The (110) face of TiWN in I41md, no. 109 (d_slab = 6.0 Å) was studied in r2SCAN+SOC, where its density of states within about 0.2 eV of the Fermi energy equals 0.757 states/eV per atom.

Within HISS, a (010) film of Sc2Ni2Zn (about 8 Å thick (on the ordered crystal's own axes), with Pt for the outermost Ni) is found to have a density of states within about 0.2 eV of the Fermi energy of 0.496 states/eV per atom, a spin polarisation of the electronic states near the Fermi level of 17.60 % and a largest local magnetic moment (spin contribution) of 0.363 μ_B.

Within r2SCAN+SOC, the (100) surface of TaNbSn in I4mm (5.3 Å film) is found to have a density of states within about 0.2 eV of the Fermi energy of 0.880 states/eV per atom.

The (110) face of Mg2AuAg in Fm-3m, no. 225 (d_slab = 4.6 Å) was studied in r2SCAN (remark: doubtful), where its density of states within about 0.2 eV of the Fermi energy equals 0.532 states/eV per atom.

The (110) face of VCrIrSi in F-43m, no. 216 (d_slab = 8.2 Å) was studied in vdW-DF-C09, where its density of states within about 0.2 eV of the Fermi energy equals 0.742 states/eV per atom, its spin polarisation of the electronic states near the Fermi level equals -37.77 % and its largest local magnetic moment (spin contribution) equals 2.168 μ_B.

The (101) face of TiTa2Ru5Al2 in P4/mmm, no. 123 (d_slab = 12.1 Å) was studied in r2SCAN+rVV10, where its density of states within about 0.2 eV of the Fermi energy equals 0.481 states/eV per atom.

Within mBEEF, the (100) face of ScAlGe in Cmcm, no. 63 (d_slab = 9.8 Å) is found to have a density of states within about 0.2 eV of the Fermi energy of 0.459 states/eV per atom.

Within vdW-DF-C09, HfPdCu in P4/mmm, no. 123 is found to have a density of states within about 0.2 eV of the Fermi energy of 0.474 states/eV per atom.

Within optB88-vdW, the (110) surface of MgTi2Nb in P4/mmm (7.0 Å film) is found to have a density of states within about 0.2 eV of the Fermi energy of 1.512 states/eV per atom.

Within vdW-DF-C09, the (010) face of ZrMoSi in Pnma, no. 62 (d_slab = 3.5 Å) is found to have a density of states within about 0.2 eV of the Fermi energy of 0.735 states/eV per atom.

The (11-20) surface of RuB in P-6m2 (5.7 Å film) was studied in WC, where its density of states within about 0.2 eV of the Fermi energy equals 0.632 states/eV per atom.

The (11-20) face of NiAgCu2 in R-3m, no. 166 (d_slab = 5.2 Å) was studied in HSE06, where its density of states within about 0.2 eV of the Fermi energy equals 0.282 states/eV per atom, its spin polarisation of the electronic states near the Fermi level equals -6.41 % and its largest local magnetic moment (spin contribution) equals 1.008 μ_B.